Calculated properties

PBEsol+U predicts that lutetium at the niobium position in Nb2Cu3O8 (#2) (site fraction 1/4) (remark: not the ground state; doubtful) has a total spin moment per cell of 2 Bohr magnetons and a largest atomic spin magnetic moment of 0.677 Bohr magnetons.